Calculated properties

| crystal | space group | case | functional | remark | result |
|---|---|---|---|---|---|
| HexSH adsorbed on Mo(110), with half a layer of O in threefold hollows (2×1) | - | coverage 0.89 per nm², reacted: split into C6H13S (on Mo) and H (on Mo), 1 S-H bond opened | r2SCAN+rVV10 | not checked against measurements; other products may be lower | reactive adsorption energy from the gas (negative if exothermic) -2.77 eV |
| hexagonal LuAuAl | P-62m, #189 | r²SCAN geometry | HSE06 + Boltzmann transport with a constant mean free path | the same calculation in r2SCAN missed its lab check; so anisotropic that a polycrystal's value can lie far from the mean | ordinary weak-field Hall coefficient at 295 K (negative if electron-like) (field along a) 1.92 ×10⁻¹⁰ m³/C; ordinary weak-field Hall coefficient at 295 K (negative if electron-like) (field along c) 9.93 ×10⁻¹⁰ m³/C; ordinary weak-field Hall coefficient at 295 K (negative if electron-like) (averaged over directions) 4.59 ×10⁻¹⁰ m³/C |
| gaseous SnCl3(NH2)⁻ | - | doublet, anion of: amidotrichlorotin | ωB97X-D3(BJ) | - | Hirshfeld charge on the Sn atom 0.35 e; least positive Hirshfeld charge on one Cl atom -0.38 e; most positive Hirshfeld charge on one Cl atom -0.34 e; Hirshfeld charge on the amido ligand -0.24 e; Hirshfeld spin population on the Sn atom 0.50; lowest Hirshfeld spin population on one Cl atom 0.08 |
| scandium and tantalum co-doped o-HfO2 (Pbcn), dopant contents 6.25% Sc and 6.25% Ta of cation sites | - | zero external stress, random alloy modelled by one Hf28Sc2Ta2O64 SQS | r2SCAN+rVV10 | - | effective coordination number of Sc 5.9; mean bond length of Sc 2.105 Å; effective coordination number of Hf 5.8; mean bond length of Hf 2.079 Å; effective coordination number of Ta 5.7; mean bond length of Ta 1.987 Å |
| gallium phosphide | - | substitutional silicon impurity at the gallium site, q = +1, n_def = 1 × 10²⁰ cm⁻³, no scattering by free carriers | PBEsol (partly with r2SCAN force constants) + T-matrix and Boltzmann transport | the same calculation in r2SCAN missed its lab check on dopants that give free carriers; the defect's scattering is probably a little low | lattice thermal conductivity at 300 K (free paths limited by boundaries to 20 nm) 6.89 W/(m K); lattice thermal conductivity at 300 K (free paths limited by boundaries to 100 nm) 16.5 W/(m K); lattice thermal conductivity at 300 K (free paths limited by boundaries to 1000 nm) 38.7 W/(m K) |
| porous organosilicate glass (SiCOH) with a CH3:Si ratio of 2:3 (Si27C18O45H54 model) | - | one Ar atom, at rest in the lowest-energy site of one cell, centered 2.85 Å from the nearest atom of the pristine glass, shortest contact Ar–H 2.89 Å | r2SCAN+rVV10 | the glass is a bond-switching model | harmonic wavenumber of the guest with the glass held still (highest mode) 60 cm-1; harmonic wavenumber of the guest with the glass held still (2nd highest mode) 40 cm-1 |
| amorphous Al2O3 with 7.2 OH per nm² | - | reaction Mo(cht)(CO)3 → Mo(cht)(CO)2* + CO (Mo(cht)(CO)3 = tricarbonyl(cycloheptatriene)molybdenum) at a full inhibitor layer of bis(dimethylamino)dimethylsilane (bound by SiMe2(NMe2)2 + H* → SiC4H12N* + C2H7N; 1.8 per nm²), 1.11 nm² cell | ωB97M-V//r2SCAN+rVV10 | not checked against measurements; from a constrained structure, not a true saddle; one patch of a glass that a learned potential made; the constraint may raise the top; the slab has a lower form | transition-state energy (relative to the separated reactants) 1.35 eV; activation barrier (from the adsorbed state) 2.09 eV; shift of the transition-state energy by the inhibitor (inhibited less uninhibited surface, each at its best site) 1.17 eV |
| gaseous SnF3I⁺ | - | doublet, cation of: trifluoroiodotin | ωB97X-D3(BJ) | - | zero-point energy 0.180 eV; lowest harmonic wavenumber 57 cm-1; highest harmonic wavenumber 728 cm-1 |
| gas-phase reaction NbF5 + H2O → NbF4(OH) + HF | - | - | transition-state theory on r2SCAN-D4//PBE0-D3(BJ) | not checked against measurements; the saddle lies below the separated products; the barrier from the reactants' complex may be much higher | log10 of the rate per molecule in s⁻¹ under 100 Pa of the co-reactant (200 °C) 2.4; log10 of the rate per molecule in s⁻¹ under 100 Pa of the co-reactant (300 °C) 2.5; log10 of the rate per molecule in s⁻¹ under 100 Pa of the co-reactant (400 °C) 2.6 |
| gaseous IrH(C2H4)CpCl | - | - | ωB97X-D3(BJ) | - | dipole moment 5.58 D |
| wurtzite AlN with Lu on 33.3% of the cation sites | - | stress-free, one quasi-random Al32Lu16N48 cell, lowest unconstrained path found for polarization reversal in 48 formula units | DFT-LDA | not checked against measurements | switching barrier 53.6 meV per formula unit |
| clean Si(100)-p(2×2) with buckled dimers | - | surface Si atom (bonded to 3 Si, and to P of the adsorbate; 0.5 Å below the adsorbate-free surface's top heavy atom) beside intact adsorbed PH3, surface concentration Γ = 0.85 nm⁻² | PBEsol ΔSCF on r2SCAN+rVV10 geometries | its lab check passed, but had no case like this | core-level Si 2p3/2 binding energy (from the vacuum level of the adsorbate-free surface, calibrated to one measured line) 104.90 eV; core-level Si 2p3/2 binding-energy shift (relative to the substrate's own line) 0.56 eV |
| HfBr4 adsorption complex on clean W(110) | - | coverage 0.88 per nm², reacted: split into HfBr2 (on W) and 2 × Br (on W), 2 Br-Hf bonds opened | vdW-DF2 | the same calculation in r2SCAN+rVV10 missed its lab check; other products may be lower | reactive adsorption energy from the gas (negative if exothermic) -2.00 eV |
| CH3CH2CH3 adsorbed on the Cu (111) facet | - | - | rev-vdW-DF2 | - | C-C bond length within the adsorbate 1.52 Å |
| amorphous InGaZnO4 (cooled at 270 K/ps) | - | O atom (bonded to 1 Ga and 2 Zn; 2.73 Å from the defect) at an O vacancy (charge +2; the missing O was bonded to 2 Ga and 1 Zn; nearest metals Ga at 2.1 Å, Ga at 2.7 Å, Zn at 2.7 Å, Ga at 3.4 Å and Zn at 3.9 Å) | HSE06 on r2SCAN geometries | such values missed their lab check; a learned potential made the glass | quadrupole coupling C_Q of ¹⁷O 3.49 MHz |
| free-standing (11-20) film of 5 cation layers cut from hexagonal (P-3m1) La2O3 | - | indexed with a = 3.9 Å, b = 3.9 Å, c = 6.1 Å, no adsorbates | r2SCAN+rVV10 | not checked against measurements; the k-mesh can miss a band edge | ionisation energy (mean of both faces) 4.07 eV; electron affinity (mean of both faces) 0.94 eV; theoretical band gap (counting any surface states) 3.13 eV |